First-principles data

When NaAgF4 (I4/mcm) is measured, the density is 4.23 g/cm³ (KBrF4 type, powder, X-ray density). r2SCAN meta-GGA gives NaAgF₄ (I4/mcm, tetragonal) a mass density of 4.37 g/cm^3, a ΔE vs. competing phases of -87 meV/atom and a cohesive energy of 3.12 eV/atom.

When Hf3Sb (Fe3P type, I-4) is measured, the density is 12.37 g/cm³ (X-ray density, X-ray powder diffraction). r2SCAN meta-GGA predicts that Hf₃Sb (Pm3̄n, cubic) has a mass density of 12.75 g/cm^3, a cohesive energy of 5.70 eV/atom and an electronic DOS g(E_F) of 1.118 per eV per atom.

r2SCAN meta-GGA predicts that YB3O6 (Ibam) has a mass density of 3.69 g/cm^3, a ΔE vs. competing phases of 0 meV/atom and a cohesive energy of 6.94 eV/atom.

r²SCAN+U gives MnAlF7 (C2) a mass density of 3.65 g/cm^3 and a ΔE vs. competing phases of 15 meV/atom.

r²SCAN+U+rVV10 gives CrP₂O₆ (I4/mmm, tetragonal) a mass density of 2.49 g/cm^3 and a ΔE vs. competing phases of 175 meV/atom.

r2SCAN meta-GGA gives L21 Ni₂VGa a mass density of 8.36 g/cm^3, a ΔE vs. competing phases of 15 meV/atom, a cohesive energy of 4.51 eV/atom and an electronic DOS g(E_F) of 0.71 per eV per atom.

Experimentally, ScVO4 (I41/amd) has a density of 3600 kg/m³. r2SCAN meta-GGA predicts that zircon ScVO₄ has a mass density of 3.78 g/cm^3 and a cohesive energy of 6.48 eV/atom.

r²SCAN+rVV10 gives Al₅BiP₄ (I4̄, tetragonal) a mass density of 3.49 g/cm^3, a ΔE vs. competing phases of 51 meV/atom and a cohesive energy of 4.08 eV/atom.

r2SCAN meta-GGA predicts that FeOs (P4/nmm, tetragonal) has a mass density of 15.65 g/cm^3, a ΔE vs. competing phases of 134 meV/atom, a cohesive energy of 6.26 eV/atom and an electronic DOS g(E_F) of 0.79 per eV per atom.

r2SCAN meta-GGA gives Sc3Co3Sn2Ge (P-62m) a mass density of 6.56 g/cm^3, a cohesive energy of 4.53 eV/atom and an electronic DOS g(E_F) of 0.265 per eV per atom.

r²SCAN+rVV10 predicts that Pd₂HfTaSe₆ (P2/m, monoclinic) has a mass density of 7.57 g/cm^3, a ΔE vs. competing phases of 87 meV/atom, a cohesive energy of 4.85 eV/atom and an electronic DOS g(E_F) of 0.21 per eV per atom.

In the lab, V2O5 (Pmmn) shows a cohesive energy of 5.6292 eV per atom (0 K). In the lab, V2O5 (shcherbinaite, Pmmn) shows a density of 3.36 g/cm³ (synthetic). r²SCAN+rVV10 predicts that V₂O₅ (C2/m, monoclinic) has a mass density of 3.46 g/cm^3 and a cohesive energy of 5.90 eV/atom.

r2SCAN meta-GGA gives CaCr₆Sn (Pmma, orthorhombic) a mass density of 5.63 g/cm^3, a ΔE vs. competing phases of 130 meV/atom and a cohesive energy of 3.34 eV/atom.

r2SCAN meta-GGA gives Hf2B (C2/m) a mass density of 12.37 g/cm^3, a ΔE vs. competing phases of 68 meV/atom, a cohesive energy of 6.77 eV/atom and an electronic DOS g(E_F) of 0.42 per eV per atom.

r²SCAN+U gives ZnNi₂O₄ (I4₁/a, tetragonal) a mass density of 5.95 g/cm^3.

r2SCAN meta-GGA gives Ta₂Ir₅Si (P4̄m2, tetragonal) a mass density of 18.21 g/cm^3, a ΔE vs. competing phases of 84 meV/atom and an electronic DOS g(E_F) of 0.31 per eV per atom.